Simulation summary

HfN (space group Fm-3m), P trapped at a vacancy of Hf, P next to 1 N by r²SCAN (remark: not checked against measurements; the small cell strains the interstitial, raising its energy) => binding energy of interstitial P to the vacancy (positive if they attract, without zero-point energy) 2.41 eV, binding energy of interstitial P to the vacancy (positive if they attract, with zero-point energy) 2.44 eV
AuAl2 (purple plague) (space group Fm-3m), phosphorus trapped by the gold vacancy, P next to 8 Al by r²SCAN+rVV10 on rescaled r²SCAN geometries (remark: not checked against measurements; the lowest interstitial has a host atom off its site, which may take a high barrier to reach; in the undisturbed crystal it would dissolve less, bind to vacancies more strongly and perhaps move faster) => binding energy of interstitial P to the vacancy (positive if they attract, without zero-point energy) 3.84 eV, binding energy of interstitial P to the vacancy (positive if they attract, with zero-point energy from r2SCAN) 3.84 eV
AlTiN2 (space group I41/amd), phosphorus trapped by the nitrogen vacancy, P next to 3 Al and 3 Ti by PBEsol on rescaled r²SCAN geometries (remark: not checked against measurements; the small cell strains the interstitial, raising its energy) => binding energy of interstitial P to the vacancy (positive if they attract, without zero-point energy) 5.98 eV, binding energy of interstitial P to the vacancy (positive if they attract, with zero-point energy from r2SCAN) 5.97 eV
CoSi2 (cobalt disilicide) (space group Fm-3m), phosphorus trapped by the silicon vacancy, P next to 4 Co and 6 Si by r²SCAN+rVV10 on rescaled r²SCAN geometries (remark: not checked against measurements) => binding energy of interstitial P to the vacancy (positive if they attract, without zero-point energy) 3.58 eV, binding energy of interstitial P to the vacancy (positive if they attract, with zero-point energy from r2SCAN) 3.58 eV
PtAl2 (platinum dialuminide) (space group Fm-3m), phosphorus trapped by the platinum vacancy, P next to 8 Al by PBEsol on rescaled r²SCAN geometries (remark: not checked against measurements; the lowest interstitial has a host atom off its site, which may take a high barrier to reach; in the undisturbed crystal it would dissolve less, bind to vacancies much more strongly and perhaps move faster) => binding energy of interstitial P to the vacancy (positive if they attract, without zero-point energy) 2.31 eV, binding energy of interstitial P to the vacancy (positive if they attract, with zero-point energy from r2SCAN) 2.31 eV